DFT-LDA predicts that AlWMo4 (space group C2/m) (+2% biaxial strain in the (001) plane) has a DOS within ~0.2 eV of EF of 0.612 states/eV per atom.

PET-OMAD-S (machine-learned potential) gives Al2CaTe4 (space group I422) an elastic tensor component C44 of 20.31 GPa and a Poisson's ratio (Hill) of 0.269.

r²SCAN predicts that TiMo2Si3C6 (space group P3m1) has a volume per atom of 11.6 Å3/atom.

GGA-PBEsol gives NbZrC (space group P-3m1) (at 10 GPa) a DOS within ~0.4 eV of EF of 0.707 states/eV per atom.

LAK predicts that Sn3O4 (space group P21/c) (+0.75% uniaxial strain along [001]) has a CBM effective mass of 0.54 m_0.

PBE0 predicts that AuIrS4 (space group P2/m) has a computed lowest direct bandgap of 2.235 eV.

r²SCAN+D3(BJ) gives InSeBr (space group P63mc) (remark: doubtful: the cell is unstable against strain in DFT) a bulk modulus of 25 GPa.

HSE gives WMoTa2Si2C6 (space group Cm) a DOS within ~0.4 eV of EF of 0.258 states/eV per atom.

SevenNet-0 (machine-learned potential) gives Mg3S2Te (space group P63mc) a bulk modulus of 44 GPa.

PET-OMat-S+D3(BJ) (machine-learned potential) predicts that CH3GeNO (space group Pnma) has a volume per atom of 13.1 Å3/atom.

rVV10 predicts that WMo2TiSe8 (space group P3m1) has a bulk modulus of 48 GPa.

r²SCAN predicts that GaCo4 (space group I4/m) has a magnetic moment per atom of 1.34 μB per atom.

DFT-LDA predicts that Mg2Zr2PdPtIn2 (space group P-4m2) has a DOS within ~0.2 eV of EF of 0.378 states/eV per atom.

PET-OMAD-S (machine-learned potential) predicts that Al4InRh5 (space group P4/mmm) has a volume per atom of 13.7 Å3/atom.

r²SCAN gives HfSn4S4Se6 (space group P3m1) (remark: doubtful: it includes the strain energy of another functional's geometry) an enthalpy of formation of -0.68 eV atom⁻¹.

GGA-PBEsol gives Zr2TaNbGe2 (space group Immm) (+2.4% biaxial strain in the (001) plane) a computed electronic band gap of 0.00 eV.